According to DFT-r2SCAN, CeNi5 in P6/mmm (remark: not an altermagnet) has a transport spin polarization for the optimal current direction of 0.00 %, a maximum altermagnetic spin splitting of 0.00 eV and an average altermagnetic spin splitting of 0.000 eV.
At the r2SCAN+U+rVV10 level, NH₄CoPO₄·6H₂O in Pmn2₁ (remark: not an altermagnet) shows a transport spin polarization for the optimal current direction of 0.00 %, a maximum altermagnetic spin splitting of 0.00 eV and an average altermagnetic spin splitting of 0.000 eV.
At the r2SCAN+U level, sarcopside-type nickel phosphate (remark: not an altermagnet) shows a transport spin polarization for the optimal current direction of 0.00 %, a maximum altermagnetic spin splitting of 0.00 eV and an average altermagnetic spin splitting of 0.000 eV.
According to r2SCAN+U, Na₄CrO₅ in I4 (remark: not an altermagnet) has a transport spin polarization for the optimal current direction of 0.00 %, a maximum altermagnetic spin splitting of 0.00 eV and an average altermagnetic spin splitting of 0.000 eV.
At the r2SCAN+U level, CoO₂ (cobalt dioxide) in C2/m (remark: not an altermagnet) shows a transport spin polarization for the optimal current direction of 0.00 %, a maximum altermagnetic spin splitting of 0.00 eV and an average altermagnetic spin splitting of 0.000 eV.
At the DFT-r2SCAN level, FeSi (iron monosilicide) in Pm3̄m (remark: not an altermagnet) shows a transport spin polarization for the optimal current direction of 0.00 %, a maximum altermagnetic spin splitting of 0.00 eV and an average altermagnetic spin splitting of 0.000 eV.
According to DFT-r2SCAN, Gd₃Ni₇B₂ in P6₃/mmc (remark: not an altermagnet) has a transport spin polarization for the optimal current direction of 0.00 %, a maximum altermagnetic spin splitting of 0.00 eV and an average altermagnetic spin splitting of 0.000 eV.
According to DFT-r2SCAN, Ni4Ir in I4/m (remark: not an altermagnet) has a transport spin polarization for the optimal current direction of 0.00 %, a maximum altermagnetic spin splitting of 0.00 eV and an average altermagnetic spin splitting of 0.000 eV.
According to DFT-r2SCAN, MnCo₅Ga₂ in I4/mmm (remark: not an altermagnet) has a transport spin polarization for the optimal current direction of 0.00 %, a maximum altermagnetic spin splitting of 0.00 eV and an average altermagnetic spin splitting of 0.000 eV.
According to DFT-r2SCAN, TbMgCo₄ in F4̄3m (remark: not an altermagnet) has a transport spin polarization for the optimal current direction of 0.00 %, a maximum altermagnetic spin splitting of 0.00 eV and an average altermagnetic spin splitting of 0.000 eV.
At the DFT-r2SCAN level, NbV₂O₆ in P1 (remark: not an altermagnet) shows a transport spin polarization for the optimal current direction of 0.00 %, a maximum altermagnetic spin splitting of 0.00 eV and an average altermagnetic spin splitting of 0.000 eV.
At the DFT-r2SCAN level, Ta₂Mn₃Si in P6₃/mmc (remark: not an altermagnet) shows a transport spin polarization for the optimal current direction of 0.00 %, a maximum altermagnetic spin splitting of 0.00 eV and an average altermagnetic spin splitting of 0.000 eV.
At the r2SCAN+U level, CaV4O6 in P21/m (remark: not an altermagnet) shows a transport spin polarization for the optimal current direction of 0.00 %, a maximum altermagnetic spin splitting of 0.00 eV and an average altermagnetic spin splitting of 0.000 eV.
According to DFT-r2SCAN, Co2TaGa in Fm-3m (remark: not an altermagnet) has a transport spin polarization for the optimal current direction of 0.00 %, a maximum altermagnetic spin splitting of 0.00 eV and an average altermagnetic spin splitting of 0.000 eV.
According to r2SCAN+U, V6O13 in C2/m (remark: not an altermagnet) has a transport spin polarization for the optimal current direction of 0.00 %, a maximum altermagnetic spin splitting of 0.00 eV and an average altermagnetic spin splitting of 0.000 eV.
According to r2SCAN+U, Ba3CrO6 in Cmc21 (remark: not an altermagnet) has a transport spin polarization for the optimal current direction of 0.00 %, a maximum altermagnetic spin splitting of 0.00 eV and an average altermagnetic spin splitting of 0.000 eV.
According to r2SCAN+U, pyrochlore Lu2V2O7 in Fd-3m (remark: not an altermagnet) has a transport spin polarization for the optimal current direction of 0.00 %, a maximum altermagnetic spin splitting of 0.00 eV and an average altermagnetic spin splitting of 0.000 eV.
At the DFT-r2SCAN level, MnPd₅H₄ in Cmmm (remark: not an altermagnet) shows a transport spin polarization for the optimal current direction of 0.00 %, a maximum altermagnetic spin splitting of 0.00 eV and an average altermagnetic spin splitting of 0.000 eV.
According to r2SCAN+U, K₂Ni₃F₈ in C2/m (remark: not an altermagnet) has a transport spin polarization for the optimal current direction of 0.00 %, a maximum altermagnetic spin splitting of 0.00 eV and an average altermagnetic spin splitting of 0.000 eV.
According to DFT-r2SCAN, Fe₄CoAl₂ in R3̄m (remark: not an altermagnet) has a transport spin polarization for the optimal current direction of 0.00 %, a maximum altermagnetic spin splitting of 0.00 eV and an average altermagnetic spin splitting of 0.000 eV.